Simulation summary

When α-Y₂NCl₃ is calculated with MACE-MPA-0 (machine-learned potential), the formation enthalpy is -2.21 eV per atom.
We ran BLYP on the (100) surface of W2IrRh [I4/mmm] (5.8 Å film) and found that its density of electronic states g(E) within roughly 0.2 eV on either side of the Fermi level is 1.060 states/eV per atom.
Experimentally, PbMoO4 (I41/a) has a formation enthalpy of -1051.9 kJ/mol (wulfenite, 298.15 K). We ran mBEEF on wulfenite (lead molybdenum oxide) and found that its formation enthalpy is -2.03 eV per atom.
We ran PBEsol on a Cd_In center (next to 3 Cu, 3 In and 8 Ni) in In₄Cu₃Ni₅ [P3m1, No. 156] (sublattice concentration 1/12) and found that its density of electronic states g(E) within roughly 0.4 eV on either side of the Fermi level is 0.560 states/eV per atom.
When a Vac_As× center in UAsS [I4/mmm, No. 139] (30-atom cell, μ_i = μ_i(pure element)) is calculated with PBEsol, the formation energy E_f is 0.89 eV.
We ran PBEsol on a Pb_Pt center in Pd₂PtRu₃Si₃ [Pm, No. 6] (sublattice concentration 1/4) and found that its substitution energy E_sub is 3.63 eV.
We ran rev-vdW-DF2 on a free-standing 2D crystal of niobium(IV) sulfide (NbS₂) [R3̄m, No. 166] (number of layers: 1) and found that its formation enthalpy is -1.09 eV per atom.
We ran PET-OMat-S (machine-learned potential) on the (101̄1) face of Pt₂B [P6₃/mmc, No. 194] (film 9.8 angstroms in thickness) and found that its surface formation energy is 0.98 J/m2.
We ran r2SCAN on the (1 0 0) face of Ga₂Ta₄C [Pbam, No. 55] (film 7.2 angstroms in thickness) and found that its average nearest-neighbor distance ⟨d_NN⟩ is 2.275 Å, its separation of the film's two opposite outermost atomic planes is 5.547 Å and its minimum atomic pair distance r_min is 2.081 Å.
When ZrTa2C3 [I4/mmm] is calculated with r2SCAN, the density of electronic states g(E) within roughly 0.2 eV on either side of the Fermi level is 0.287 states/eV per atom.
When V₃TaTe₈ [R3̄m, No. 166] is calculated with rev-vdW-DF2, the formation enthalpy is -0.30 eV per atom.
When a P_As center (site 2 of 3) in Al₅InN₃As₃ [Cm, No. 8] (sublattice concentration 1/9) is calculated with r2SCAN, the lattice parameter a is 13.29 Å, the unit-cell parameter b is 3.619 Å, the unit cell dimension c is 8.553 Å, the average bond length at the dopant site (4 nearest neighbors) is 2.340 Å and the change in average atomic volume is -0.652 %.
We ran LDA on an In_Al center (4-fold site) in C2A (Ca₂Al₂O₅) [Fmmm, No. 69] (sublattice concentration 1/8) and found that its theoretical largest gap near E_F is 2.563 eV and its theoretical HOMO-LUMO gap is 2.563 eV.
When the (001) surface of LaZrCu [Cmcm] (9.9 Å film) is calculated with r2SCAN+D3(BJ), the electron work function is 3.37 eV.
We ran HSE06 on a W_Ti center in Ti₂GeN [P6₃/mmc, No. 194] (sublattice concentration 1/16) and found that its density of electronic states g(E) within roughly 0.4 eV on either side of the Fermi level is 0.432 states/eV per atom.
When Mo2VReTe8 [Pmm2] is calculated with rVV10, the formation enthalpy is -0.08 eV per atom.
We ran r2SCAN on a Hf_Ti center (next to 6 Ge, 4 Si, 2 Ti and 2 W) in WTi₃Ge₄Si₄ [P2, No. 3] (sublattice concentration 1/6) and found that its lattice parameter a is 6.049 Å, its unit-cell parameter b is 4.868 Å, its unit cell dimension c is 6.078 Å, its average bond length at the dopant site (14 nearest neighbors) is 2.916 Å and its change in average atomic volume is 1.630 %.
We ran vdW-DF2 on Sn₃Mg₄Ba₂Ge [C222, No. 21] and found that its density of electronic states g(E) within roughly 0.4 eV on either side of the Fermi level is 0.294 states/eV per atom.
We ran MACE-MPA-0 (machine-learned potential) on a Ge_In center (site 4 of 6) in In₆Ag₂Au₅Sb₂ [P1, No. 1] (sublattice concentration 1/12) and found that its substitution energy E_sub is 0.55 eV.
When CoPt4Cu7 [P2/m] is calculated with PBEsol+DMFT, the theoretical VBM–CBM gap is 0.00 eV.
We ran MACE-MPA-0 (machine-learned potential) on Ni₅HfSc₄ [P4/mmm, No. 123] and found that its G_H is 45.72 GPa, its Young's modulus E in the Hill approximation is 120.4 GPa, its c11 is 182.3 GPa, its c12 is 75.49 GPa, its c13 is 73.27 GPa and its c33 is 175.9 GPa.
We ran PBEsol on Ba₃SiCl₂ [Immm, No. 71] and found that its G_H is 13.21 GPa, its Young's modulus E in the Hill approximation is 33.59 GPa, its ν_VRH is 0.271, its longitudinal sound velocity v_l (polycrystalline) is 3.183 km/s, its polycrystalline shear wave velocity is 1.784 km/s and its elastic Debye temperature θ_D is 182.4 K.
When Cl substituting for Br (site 2 of 2) in CaHBr2 [P-1] (1 in 16) is calculated with r2SCAN, the substitution energy E_sub is -0.43 eV.
When Fr2TlAlF6 [Fm-3m] is calculated with HSE06, the theoretical VBM–CBM gap is 6.78 eV.